Compound	Symmetry	Method	Result
PbMoO₄ (lead molybdate)	P2₁/c, No. 14	HSE06	computed Eg^dir 3.75 eV
hafnium titanium oxide HfTi₃O₈	P1̄, No. 2	the Bethe-Salpeter equation (on r2SCAN's bands, from G0W0's gap)	computed E_opt (lowest bright exciton, QP gap from G0W0) 3.72 eV